{"compound": "B4 ZnO", "system": "C_{O} center, charge +1, spin 3/2, about C3v symmetry, nucleus: Zn with 3 O at 1.93 Å and 1 C at 2.17 Å, 2.17 Å from the atom with the most spin", "method": "r2SCAN on HSE06 geometries", "remark": "this charge is never the stable one; the isotropic part lacks core polarization", "⁶⁷Zn Fermi contact parameter a [MHz]": -5.78, "⁶⁷Zn dipolar hyperfine coupling T (A∥ = a_iso + 2T) [MHz]": 4.28}